Simulation summary

crystal  space group  case  method  remark  result
Sc5SiS5  C2/m  (100) surface, 11.0 Å film  HSE06  -  calculated energy band gap 0.00 eV
Bi2Sb2SeTe5  C2/m  -  HSE06+D3(BJ)  -  calculated largest gap near E$_{F}$ 0.550 eV; calculated ε(lowest unoccupied) − ε(highest occupied) 0.550 eV
intermetallic La$_{3}$Pd$_{2}$CuAl$_{3}$  P31m, No. 157  Zr-on-La substitution, on 1 of 9 sublattice sites  HSEsol  -  density of states N(E) averaged over approximately E$_{F}$ ± 0.4 eV 0.437 states/eV per atom
intermetallic VMnAl$_{2}$  -  slab cut parallel to the (110) plane, t ≈ 12 Å, outermost Al atoms replaced with Ga  PBEsol  doubtful  avg. NN distance r$_{NN}$ 2.471 Å; thickness between the outermost atoms 11.26 Å; distance from a substituted site to the nearest host atom in the film 2.563 Å
ordered ScSe$_{0.2}$S$_{0.8}$  R$\bar{3}$m, No. 166  Te-on-Se substitution, on 1 of 4 sublattice sites  BEEF-vdW  -  density of states N(E) averaged over approximately E$_{F}$ ± 0.4 eV 0.573 states/eV per atom
hafnium molybdate  P$\bar{3}$m1, No. 164  -  r²SCAN+rVV10  -  enthalpy of formation -2.62 eV per atom
Ga2AlN2As  P3m1  Si substituting for Al (3-fold site), 1 in 6  HSE06  -  energy of substitution 3.16 eV
Nb5Si3  Fmmm  Ti substituting for Nb (11-fold site), 1 in 20  r²SCAN  -  lattice parameter a 9.309 Å; b 9.302 Å; unit-cell parameter c 11.88 Å; average of the 11 shortest interatomic distances from the doping site 2.886 Å; relative change in mean atomic volume -0.197 %
SSnTe  R3m, No. 160  Hf-on-Sn substitution (3-fold site), on 1 of 8 sublattice sites  HSE06  -  density of states N(E) averaged over approximately E$_{F}$ ± 0.4 eV 0.181 states/eV per atom
magnesium platinum palladium germanide (Mg$_{4}$PtPdGe$_{2}$)  P$\bar{6}$m2, No. 187  (11$\bar{2}$0)-oriented surface, 10.9 Å slab  r²SCAN+SOC  -  work function 4.19 eV
intermetallic Sc$_{5}$Co$_{4}$Cu  P4/mmm, No. 123  (101)-oriented surface, 12.0 Å slab  PBEsol  -  density of states N(E) averaged over approximately E$_{F}$ ± 0.2 eV 0.755 states/eV per atom
cesium aluminum antimonide (Cs$_{6}$AlSb$_{3}$)  P2$_{1}$/m, No. 11  Sn-on-Sb substitution (8-fold site), on 1 of 12 sublattice sites  HSE06  -  lattice parameter a 11.09 Å; b 6.585 Å; unit-cell parameter c 12.86 Å; avg. dopant–NN distance 2.655 Å; relative change in mean atomic volume 0.660 %
cadmium mercury zinc selenide (CdHgZn$_{2}$Se$_{4}$)  Pmm2, No. 25  neutral vacancy on the Cd sublattice, 32-atom host supercell, chemical potentials taken from the elemental phases  PBEsol  -  E$_{form}$ 2.91 eV
Ti3AlC  R-3m  Tl substituting for Al, 1 in 7  PBEsol  -  energy of substitution 0.45 eV
Rb2PoCl6  I4/m  -  HSE06  -  calculated energy band gap 4.35 eV
FeSi2  Cmce  Zn substituting for Si (site 1 of 2), 1 in 16  r²SCAN  -  lattice parameter a 9.852 Å; b 7.755 Å; unit-cell parameter c 7.799 Å; average of the 9 shortest interatomic distances from the doping site 2.478 Å; relative change in mean atomic volume 1.595 %
indium gallium aluminum arsenide (InGa$_{3}$Al$_{2}$As$_{6}$)  C2, No. 5  (100)-oriented surface, 6.1 Å slab  HSE06  -  avg. NN distance r$_{NN}$ 2.462 Å; z$_{max}$ − z$_{min}$ of the slab's atomic positions 4.756 Å; smallest interatomic separation 2.438 Å
intermetallic TiRu$_{2}$Al  P4/mmm, No. 123  neutral vacancy on the Ru sublattice, 32 atoms per supercell  PBEsol  -  density of states N(E) averaged over approximately E$_{F}$ ± 0.4 eV 0.629 states/eV per atom
zirconium aluminum nitride (Zr$_{3}$AlN)  Cmcm, No. 63  (110)-oriented surface, 12.8 Å slab  PBEsol  -  calculated energy band gap 0.00 eV
InGa5Te3Se3  Cm  -  MACE-MPA-0+D3(BJ) (machine-learned potential)  -  bulk modulus K 26 GPa
As$_{2}$In$_{7}$P$_{2}$Sb$_{3}$  P1, No. 1  neutral vacancy on the In sublattice (site 1 of 7), 28-atom host supercell, chemical potentials taken from the elemental phases  MS-B86bl  doubtful: it includes the strain energy of another functional's geometry  E$_{form}$ 2.89 eV
intermetallic TiPd$_{2}$In  P6$_{3}$/mmc, No. 194  -  optPBE-vdW  doubtful: it includes the strain energy of another functional's geometry  enthalpy of formation -0.47 eV per atom
intermetallic LaNiPt$_{3}$Ga$_{6}$  P$\bar{6}$m2, No. 187  -  PBEsol  -  θ$_{D}$ from the mean sound velocity 276.1 K
magnesium lanthanum palladium silicide (MgLaPdSi$_{2}$)  I$\bar{4}$m2, No. 119  (100)-oriented surface, 6.3 Å slab  TASK  -  density of states N(E) averaged over approximately E$_{F}$ ± 0.2 eV 0.544 states/eV per atom
intermetallic BaAu$_{2}$Sn  R$\bar{3}$m, No. 166  Cd-on-Au substitution, on 1 of 16 sublattice sites  PBEsol  -  energy of substitution 0.41 eV
yttrium nickel phosphide (Y$_{2}$Ni$_{12}$P$_{7}$)  P$\bar{6}$, No. 174  Cl-on-P substitution (3-fold site), on 1 of 14 sublattice sites  GAM  -  density of states N(E) averaged over approximately E$_{F}$ ± 0.4 eV 0.590 states/eV per atom
yttrium vanadate  I4$_{1}$/amd, No. 141  Br-on-O substitution, on 1 of 24 sublattice sites  PBEsol  -  net spin magnetisation per cell 1 μ_B
VSe  P63/mmc  P substituting for V, 1 in 18  r²SCAN-L  not the ground state  density of states N(E) averaged over approximately E$_{F}$ ± 0.4 eV 0.351 states/eV per atom; spin polarisation near the Fermi level 38.66 %; net spin magnetisation per cell 48.75 μ_B; largest local spin magnetic moment μ$_{spin}$ 2.619 μ_B
awaruite (FeNi$_{3}$)  -  Be-on-Ni substitution, on 1 of 24 sublattice sites  r²SCAN  -  density of states N(E) averaged over approximately E$_{F}$ ± 0.4 eV 0.608 states/eV per atom; spin polarisation near the Fermi level -59.70 %; largest local spin magnetic moment μ$_{spin}$ 3.141 μ_B
intermetallic HfPtCuIn  F$\bar{4}$3m, No. 216  (110)-oriented surface, 9.1 Å slab  HSEsol+SOC  -  calculated energy band gap 0.00 eV
scandium manganese gallium carbide (Sc$_{2}$Mn$_{2}$Ga$_{2}$C)  C2/m, No. 12  (010)-oriented surface, 4.9 Å slab  MACE-MPA-0 (machine-learned potential)  -  surface energy per unit area 1.65 J/m2
AgCdCuS$_{4}$Si  I$\bar{4}$, No. 82  Tl-on-Cd substitution, on 1 of 4 sublattice sites  r²SCAN+rVV10  -  energy of substitution 1.32 eV